Computed values

crystal & symmetry & system & functional & result \\
\hline
tetragonal Co$_4$La$_3$Si$_2$B$_2$Br & I-4m2, #119 & - & DFT (r2SCAN) & formation energy -0.71 eV/atom \\
tetragonal In$_8$CsAs$_7$Te$_2$ & P-4m2, #115 & - & hybrid DFT (HSE06) & calculated least direct gap 0.51 eV; calculated band gap with spin-orbit coupling 0.43 eV \\
KPt7CuHgSi8 & P1 & - & DFT (r2SCAN) & magnetic moment 0.00 μB/atom \\
rhombohedral rhodium(III) oxide (Rh$_2$O$_3$) & R-3c, #167 & - & r²SCAN+rVV10 & shear modulus 112 GPa; Young's modulus 294 GPa \\
Pr3RhTe4 & Cc & (13-1) surface & r²SCAN+rVV10 & surface energy 0.83 J/m2 \\
orthorhombic scandium hafnium sulfide Sc$_2$HfS$_4$ & Cmmm, #65 & - & DFT (PBEsol) & formation energy -1.91 eV/atom \\
rhombohedral copper germanide Cu$_6$Ge(11-26) surface & R-3m, #166 & - & DFT (r2SCAN) & surface energy 1.51 J/m2 \\
tetragonal sodium iridium boride Na$_5$Ir$_8$B$_8$ & I4/mmm, #139 & - & r²SCAN+rVV10 & formation energy -0.23 eV/atom \\
BaZn3Al2 & Cmcm & - & DFT (r2SCAN) & density 5.23 g/cm³; energy above competing phases 23 meV/atom; cohesive energy 2.52 eV/atom; states at Fermi level 0.28 per eV per atom \\
hexagonal Nb$_6$InTe$_3$Se$_5$ & P-6, #174 & - & DFT (r2SCAN) & formation energy -0.78 eV/atom \\
Ba2PdSi & R3m & - & DFT (r2SCAN) & calculated band gap 0.00 eV \\
monoclinic calcium dysprosium oxide Ca$_3$Dy$_2$O$_6$ & C2/m, #12 & - & DFT (r2SCAN) & density 5.44 g/cm³; energy above competing phases 94 meV/atom \\